## chalcopyrite-type zinc silicon diphosphide
HSE results
calculated smallest direct gap: 2.007 eV
experimental value: smallest direct gap = 2.96 eV (300 K, electroreflectance)

## rhombohedral ordered Cd0.5Zn0.5S (space group #160), -2.4% axial strain along [0001] at fixed cross-section
HSE results
calculated smallest direct gap: 2.563 eV

## K2InI5 (space group C2)
mBEEF results
calculated smallest direct gap: 2.458 eV

## rhombohedral Ag2ZrCl6 (space group #148), (0001) in-plane biaxial strain of +2%
r2SCAN+rVV10 results
calculated smallest direct gap: 3.096 eV

## SnSi11 (space group Pmm2), on the lattice of GeSi11
r²SCAN results
calculated smallest direct gap: 0.384 eV

## monoclinic In2ZrF6 (space group #12), +2% axial strain along [100] at fixed cross-section
r²SCAN results
calculated smallest direct gap: 3.390 eV

## triclinic RbLi2InBr5Cl (space group #1), external pressure of 4 GPa
HSE results
calculated smallest direct gap: 4.383 eV

## Ba2AlTaO6 (space group Fm-3m), at 2 GPa
HSE results
calculated smallest direct gap: 5.192 eV

## tetragonal CaAg2S2 (space group #141), at the lattice parameters of SrAg2S2
r²SCAN results
calculated smallest direct gap: 2.338 eV

## triclinic CdHgIn2F10 (space group #2), at the lattice parameters of ZnHgIn2F10
DD-r2SCANH results
calculated smallest direct gap: 6.943 eV

## orthorhombic bismuth tungsten oxide (space group #41), external pressure of 2 GPa
HSE results
calculated smallest direct gap: 3.126 eV

## orthorhombic AlBNP (space group #26)
HSE results
calculated smallest direct gap: 1.912 eV

## trigonal In2Al4P3As3 (space group #156), (0001) in-plane biaxial strain of +1%
r2SCAN+D4 results
calculated smallest direct gap: 1.416 eV

## Si2Cl (space group R-3m)
DD-r2SCANH results
calculated smallest direct gap: 2.685 eV

## rhombohedral Al6Ge5 (space group #167)
evGW0@r2SCAN results
calculated smallest direct gap: 1.034 eV

## trigonal MgCd3S3Se (space group #156), external pressure of 3 GPa
HSE03 results
calculated smallest direct gap: 1.912 eV